Calculated properties

At the HSE06 on r²SCAN geometries level, an In atom (neighbours O at 2.10, 2.12, 2.16, 2.20 and 2.25 Å; nearest metal Ga at 2.95 Å; 2.52 Å from the defect) at an O vacancy (charge +1; the missing O was bonded to 2 In and 1 Ga; nearest metals Ga at 1.9 Å, In at 1.9 Å, In at 2.5 Å, Zn at 3.2 Å and In at 3.5 Å) in amorphous InGaZnO4 of low density (5.53 g/cm³) (remark: a learned potential made the glass; this form is never the stable one in HSE06) shows a spin-up minus spin-down s-electron count in the atomic PAW sphere of 0.002 electrons, a p spin population ρ<sub>p</sub> inside the atom's PAW sphere of 0.000 electrons and an atomic d spin population ρ<sub>d</sub> within the PAW radius of 0.001 electrons.